DD-PBE0 on HSE06 geometries run on monoclinic HfO2 in P21/c, no. 14, La–Cu complex (La_{Hf}–Cu_{i}), charge +1, spin 1/2, about C1 symmetry, nucleus: Cu with 4 O at 1.91 to 1.92 Å and 2 Hf at 2.56 Å, part of the defect and with the most spin (remark: not checked against measurements) finished: ⁶³Cu NQCC (eQV_zz/h) = 14.4 MHz